Calculated properties

| Formula | System | Functional | Remark | Result |
|---|---|---|---|---|
| non-crystalline InGaZnO4 | O atom (bonded to 2 In and 1 Zn; 2.86 Å from the defect) at interstitial H (charge +1; as a hydroxyl; nearest metals Ga at 2.4 Å, In at 2.6 Å, Ga at 2.8 Å, Ga at 2.9 Å and Zn at 3.0 Å) | r²SCAN | not checked against measurements; a learned potential made the glass; includes a lasting rearrangement of the glass; without the cell's charged background, about 0.2 eV higher per unit of positive charge; with the core hole its sign may differ | ΔEB(O 1s, initial state) with respect to the pristine-film O average -0.42 eV; O 1s binding energy shift in the initial-state approximation, relative to the same atom without the defect 0.13 eV |
| Ni_3/H:Si(100)-(2×1), each dimer atom singly H-capped | putative global minimum, including any reaction with the surface | r2SCAN+rVV10 | an atom lies within the surface; it reacts with the surface, and a lower structure may well be missing | shortest Ni-Ni internuclear distance in the cluster 2.47 Å; shortest adsorbate–H(surface) distance 1.67 Å; net Hirshfeld spin moment of the cluster 0.0 Bohr magnetons; E_adh, frozen free-cluster reference (positive = bound) 9.03 eV |
| t-HfO2 | H replacing O, using elemental reference phases for the atomic chemical potentials | rev-vdW-DF2 with HSE06 band edges | not checked against measurements | defect formation energy at mid-gap 3.76 eV; energetically most favorable charge state, Fermi level halfway between VBM and CBM 1 e |
| amorphous Al2O3 with 7.2 F per nm² | reaction F* + HfCl4 → Cl* + HfFCl3, 1.11 nm² cell | optB88-vdW//r2SCAN+rVV10 | r2SCAN+rVV10 missed its lab check on barriers; a higher saddle may lie on the way; a lower path may exist; includes a rearrangement of the surface; one patch of a glass that a learned potential made; other bonds change too; the saddle may be that of another motion; the slab has a lower form | activation energy from the adsorbed state 0.70 eV |
| bare W(110) | Mo(CO)6 adsorbed on a full inhibitor layer of pyridine (bound by pyridine → C5H4N* + ½ H2; 4.7 per nm²), less one molecule per cell,, 1.48 nm² cell, gas at 10 Pa | transition-state theory on optB88-vdW//r2SCAN+rVV10 | not checked against measurements; with estimated vibrations | log10 of the equilibrium fractional coverage by the intact molecule at 250 °C, ignoring reactions -5.5 |
| the gas-phase dissociation MoO2Cl2(NHMe2) → MoOCl2(NHMe2) + O | - | PBE0-D3(BJ)//ωB97X-D3(BJ) | not checked against measurements; a ground state's spin is unsure | D_0 5.40 eV |
| a free-standing (101) film of 8 cation layers cut from polar orthorhombic (Pca21) ZrO2 | polar axis c, with 3 H2O taken up on each face per 37 Å² cell | LDA on r2SCAN+rVV10 geometries | not checked against measurements; it may have no barrier to the lower form; sensitive to the arrangement of H; only metastable | vacuum level offset ΔE_vac (positive polar face minus negative polar face) -2.32 eV |
| the reaction CH3NCH* + O* → CH3NC* + OH* on Ru(0001) | - | harmonic transition-state theory on RPBE//rev-vdW-DF2 | - | log10 k_fwd (s⁻¹ per site, unit coverages) at 200 °C -3.5; log10 k_fwd (s⁻¹ per site, unit coverages) at 300 °C -0.4; log10 k_fwd (s⁻¹ per site, unit coverages) at 400 °C 1.8; common logarithm of the rate constant of the back reaction in s⁻¹ per site, at 300 °C and unit coverages 4.1 |
| gas-phase ion-pair dissociation e⁻ + SnF4 → SnF3⁺ + F⁻ + e⁻ | - | r2SCAN-D4//ωB97X-D3(BJ) | not checked against measurements | thermochemical threshold Eth(0 K) 11.38 eV |
| breakdown of surface-bound CH3OH to adsorbed CH3 and OH fragments on (010)-oriented ScSi (Sc/Si surface termination, unit cell edges c < a < b) | - | harmonic transition-state theory on rev-vdW-DF2 | this method missed its lab check on barriers; the program warned about an electronic state | log10 kf(200 °C) in s⁻¹ 4.8; log10 kf(300 °C) in s⁻¹ 6.2; log10 kf(400 °C) in s⁻¹ 7.1; common logarithm of the rate constant of the back reaction in s⁻¹ per site, at 300 °C and unit coverages -11.3 |
| association complex formed by IrF6 and Al(CH3)3 in the gas phase before they exchange ligands to yield Ir(CH3)F5 and Al(CH3)2F | multiplicity = 4 | PBE0-D3(BJ)//ωB97X-D3(BJ) | not checked against measurements; strong spin-orbit coupling is left out | H(298 K) − ΣH(free reactants, 298 K) -187.2 kJ/mol |
| gas-phase reaction [Mg(CF3)2]2 → 2 Mg(CF3)2 | - | a collision-limit estimate on r2SCAN-D4//PBE0-D3(BJ) | not checked against measurements; a species has a lower, rearranged form | log₁₀ of the upper-bound high-pressure-limit rate coefficient in s⁻¹ at 200 °C -3.4; log₁₀ of the upper-bound high-pressure-limit rate coefficient in s⁻¹ at 300 °C 0.5; log₁₀ of the upper-bound high-pressure-limit rate coefficient in s⁻¹ at 400 °C 3.1 |